DFT results

rock salt AlN with Ga on 8.33% of the cation sites and Lu on 8.33% of the cation sites, stress-free, one quasi-random Al40Ga4Lu4N48 cell / r2SCAN (remark: the same calculation in r2SCAN+rVV10 missed its lab check) / energy referenced to the wurtzite polymorph 400.1 meV per formula unit
Al0.67Sc0.33N:Hf,C (layered hexagonal, planarity enforced, Hf = 4.17% of cations, C = 4.17% of anions), fully relaxed, single Al30Sc16Hf2C2N46 SQS / r2SCAN (remark: not checked against measurements) / energy referenced to the wurtzite polymorph 84.1 meV per formula unit
layered hexagonal (held flat) Al0.67Sc0.33N with Hf on 2.08% of the cation sites and C on 2.08% of the anion sites, stress-free, one quasi-random Al31Sc16HfCN47 cell / r2SCAN (remark: not checked against measurements) / energy referenced to the wurtzite polymorph 86.2 meV per formula unit
zinc blende ZnO with Li on 16.7% of the cation sites and Al on 16.7% of the cation sites, stress-free, one quasi-random Zn32Li8Al8O48 cell / HSE06 on r2SCAN+rVV10 geometries (remark: not checked against measurements) / energy referenced to the wurtzite polymorph -0.8 meV per formula unit
lithium and niobium co-doped GaN, rocksalt phase, at 4.17% and 4.17% of the cation sites, respectively, fully relaxed, single Ga44Li2Nb2N48 SQS / PBEsol (remark: the same calculation in r2SCAN+rVV10 missed its lab check) / energy referenced to the wurtzite polymorph 706.7 meV per formula unit
boron and lanthanum co-doped zinc blende AlN, 4.17 at.% B and 4.17 at.% La on the cation sublattice, fully relaxed, single Al44B2La2N48 SQS / LDA (remark: not checked against measurements) / energy referenced to the wurtzite polymorph 49.1 meV per formula unit
beryllium and tin co-doped AlN, rocksalt phase, at 16.7% and 16.7% of the cation sites, respectively, fully relaxed, single Al32Be8Sn8N48 SQS / r2SCAN+rVV10 (remark: this method missed its lab check) / energy referenced to the wurtzite polymorph 419.3 meV per formula unit
rs-AlN doped with 8.33 cation% Si and 8.33 anion% C, fully relaxed, single Al44Si4C4N44 SQS / r2SCAN+rVV10 (remark: this method missed its lab check) / energy referenced to the wurtzite polymorph 399.4 meV per formula unit